Simulation summary

With r²SCAN+rVV10, we obtain for the chromium(110)–Ti-terminated tetragonal perovskite-structured lead titanate (100) interface an interlayer distance at the interface of 1.43 Å.

Calculations on the cubic cadmium sulfide (110)/monoclinic arsenic triselenide (010) heterojunction with r²SCAN+rVV10 with HSE06 band edges yield a valence band offset ΔEv (positive if lower in As₂Se₃) of -0.56 eV and a conduction band offset ΔEc (positive if lower in As₂Se₃) of -0.42 eV.

Calculations on the trigonal silver subfluoride (10-10)/orthorhombic AlGaN₂(100) [wurtzite (11-20)] interface with r²SCAN+rVV10 yield a shortest interatomic distance across the interface of 1.72 Å and an interface dipole potential step ΔV of -0.14 eV.

Calculations on the a-Sn₀.₇Nb₀.₃O₂.₁₅/indium phosphide heterojunction with r²SCAN with hybrid band edges (remark: a learned potential made the glass; this method failed its lab check) yield a conduction-edge offset (Sn₀.₇Nb₀.₃O₂.₁₅ relative to InP) of 0.341 eV and a valence-edge offset (hole barrier) of 2.61 eV.